We ran r2SCAN+U on K$_3$CuZn$_2$F$_9$ in C2/m and found that its enthalpy of formation is -2.7 eV atom⁻¹.
We ran r²SCAN on Zr5Zn in Cmmm and found that its enthalpy of formation is 0.0 eV atom⁻¹.
We ran r2SCAN+rVV10 on C14H14O6 in P-1 and found that its enthalpy of formation is -0.4 eV atom⁻¹.
When Ge3Te2Se in Pmmn is calculated with r2SCAN+rVV10, the enthalpy of formation is -0.1 eV atom⁻¹.